At the DFT-LDA level, BeAgAuGeO4 (space group I-4) (remark: doubtful: it includes the strain energy of another functional's geometry) shows a ΔE_mix vs. I4̄ BeAg₂GeO₄ and I4̄ BeAu₂GeO₄ of -3.3 meV per atom.